Calculated properties

| Compound | Symmetry | Theory | Result |
|---|---|---|---|
| NbIr2 | Cmcm | MACE-MPA-0 (machine-learned potential) | frequency of the lowest Γ-point optical mode (negative values denote imaginary frequencies) 101.4 cm-1 |
| cubic Zn₂Ge | Fm3̄m | hybrid DFT (HSE06) | electronic density of states near the Fermi level (within about 0.2 eV) 0.156 states/eV per atom; ⟨v_F⟩ 10.61 10⁵ m/s; G_Hill 26.28 GPa; E_VRH 69.80 GPa; C11 91.77 GPa; C12 55.53 GPa |